DFT results

r²SCAN run on AgIn2PSe2 (I-4m2, No. 119) finished: total magnetic moment per atom = 0.00 μ_B/atom
r2SCAN+D4 run on C3S2Cl4 (P2_1/m, No. 11) finished: computed Eg = 1.92 eV